{"formula": "TeO2", "sg": "C2", "case": "-3% biaxial strain in the (100) plane", "xc": "PET-OMAD-S+D3(BJ) (machine-learned potential)", "remark": "doubtful: it relaxed to a cell whose proportions differ from the given one's by over 8%", "energy relative to the unstrained cell [meV/atom]": 7.263, "mean in-plane stress, positive in tension [GPa]": -2.802}
{"formula": "PdY", "sg": "Cmcm", "case": "uniaxial [010] strain of -2.4%", "xc": "DFT (PBEsol)", "remark": "without LO-TO splitting", "top optical phonon [cm-1]": 184}
{"formula": "Hf₂Na₂O₅", "sg": "C2/m", "case": "[100] axis strained by +1.5%, remaining dimensions unchanged", "xc": "SOGGA", "computed band gap [eV]": 3.49}
{"formula": "Sr2SnSiO6", "sg": "P21", "xc": "DFT (PBEsol)", "hole mass (harmonic mean over directions) [m_e]": 3.286, "shear modulus (Hill average) [GPa]": 34.07, "Young's modulus (Hill average) [GPa]": 87.41, "highest zone-centre vibration of the computed cell [cm⁻¹]": 968.7, "Poisson's ratio (Hill average)": 0.283, "longitudinal speed of sound in a polycrystal [km/s]": 4.962}
{"formula": "PtMn₃C", "sg": "P4̄m2", "xc": "r2SCAN meta-GGA", "volume [Å³/atom]": 12.5}
{"formula": "Hg₂ZrHf", "sg": "P4mm", "xc": "rev-vdW-DF2", "density of states within about 0.2 eV of the Fermi level [states/eV per atom]": 0.939, "mean Fermi velocity [10⁵ m/s]": 3.568}
{"formula": "trititanium aluminide", "sg": "Fmmm", "xc": "r2SCAN meta-GGA", "lattice constant a [Å]": 5.598, "lattice constant b [Å]": 5.599, "lattice constant c [Å]": 8.492, "density [g/cm³]": 4.257, "mean distance to the nearest neighbour [Å]": 2.799, "mean distance from Ti to its 12 nearest neighbours [Å]": 2.868, "measured": "Ti3Al (P63/mmc): density 4.2 g/cm³"}
{"formula": "ScK₂SbTe₃S", "sg": "Pm", "case": "uniaxial [001] strain of +2.4%", "xc": "HSEsol", "computed band gap [eV]": 1.89}
{"formula": "SnPt₂HfCa", "sg": "I4̄m2", "xc": "PET-OMat-S (machine-learned potential)", "remark": "without LO-TO splitting", "top optical phonon [cm-1]": 175}
{"formula": "BiScO3", "sg": "R3c", "xc": "HSE06 hybrid DFT", "computed band gap [eV]": 4.29}
{"formula": "AuNiZn₄", "sg": "P4/mmm", "xc": "LDA (VWN)", "computed band gap [eV]": 0.00}
{"formula": "V2MoZn", "sg": "P4/nmm", "xc": "MACE-MPA-0 (machine-learned potential)", "lowest optical phonon at the zone centre (negative if imaginary) [cm⁻¹]": 56.94}
{"formula": "AgIrCaBaN", "sg": "Imma", "xc": "DFT (PBEsol)", "density of states within about 0.4 eV of the Fermi level [states/eV per atom]": 0.375, "shear modulus (Hill average) [GPa]": 37.14, "Young's modulus (Hill average) [GPa]": 95.48, "highest zone-centre vibration of the computed cell [cm⁻¹]": 880.1, "energy of mixing from Ba2IrAgN and Ca2IrAgN in the P4/mmm structure [meV/atom]": 57.94, "Poisson's ratio (Hill average)": 0.285}
{"formula": "RuZrTe", "sg": "F4̄3m", "xc": "PBEsol on HSE06 bands+SOC", "electron mobility at 300 K (mean over directions) [cm²/(V s)]": 157.5, "electron mobility at 300 K (along the stress) [cm²/(V s)]": 157.5, "electron mobility at 300 K (across the stress, on average) [cm²/(V s)]": 157.5, "hole mobility at 300 K (mean over directions) [cm²/(V s)]": 90.41, "hole mobility at 300 K (along the stress) [cm²/(V s)]": 90.41, "hole mobility at 300 K (across the stress, on average) [cm²/(V s)]": 90.41}
{"formula": "GaW₂C", "sg": "R3m", "xc": "DFT (PBEsol)", "lowest optical phonon at the zone centre (negative if imaginary) [cm⁻¹]": 98.17}
{"formula": "Sn₈RhRu₃", "sg": "P422", "xc": "HSEsol+SOC", "computed band gap [eV]": 0.00}